C5H6F6O2 (space group P1)
functional: r²SCAN+rVV10
hole mass (along b): 3.6 m_e

Ga6Mn2Hf3 (space group #59)
functional: r2SCAN
electrons per atom (filled shells, Ga 4p): 2.3
band centre from the Fermi level (filled shells, Ga 4p): -3.54 eV

Ca2Au3Sn2 (space group R-3m)
functional: r2SCAN
shear modulus: 26.1 GPa
Young's modulus: 69.1 GPa
Poisson ratio: 0.33
density: 9.42 g/cm³
hydrostatic bulk modulus: 63.6 GPa
universal anisotropy index: 0.44

MgCa5 (space group #65)
functional: r2SCAN
daylight through a 10 nm film: 62 %
width of hyperbolic range: 0.00 eV
mean interband ε2 from 800 to 2500 nm: 22

ZnTi2Zr2 (space group #15)
functional: r2SCAN
elastic constant (C11): 146 GPa
elastic constant (C12): 83.6 GPa
elastic constant (C13): 78.0 GPa
elastic constant (C22): 132 GPa
elastic constant (C23): 53.0 GPa
elastic constant (C33): 163 GPa

Sr5Au2 (space group C2/c)
functional: r2SCAN
states at Fermi level with spin-orbit coupling: 0.86 per eV per atom

PtRhMo (space group #107)
functional: r2SCAN
states at Fermi level with spin-orbit coupling: 0.72 per eV per atom

Sc3CoRuGa4 (space group P-6)
functional: r2SCAN
log moment slope with log volume: 2.72
hydrostatic bulk modulus: 112 GPa

TiFeBa2O6 (space group #225)
functional: r2SCAN
mean spins with what they induce (Fe): 3.98 μB

Cr3InMg2S8 (space group #166)
functional: r2SCAN
elastic constant (C11): 134 GPa
elastic constant (C12): 55.3 GPa
elastic constant (C13): 53.0 GPa
elastic constant (C33): 152 GPa
elastic constant (C44): 28.5 GPa
elastic constant (C14): 11.1 GPa

C14H14CdN4O4 (space group #45)
functional: r²SCAN+rVV10
nearest neighbours (Cd–O): 2.23 Å

CoIrSn4 (space group P4/mmm)
functional: r2SCAN
absorption of a small sphere in water (400 to 700 nm): 16 μm²/μm³
absorption of a small sphere in water (700 to 1350 nm): 7.2 μm²/μm³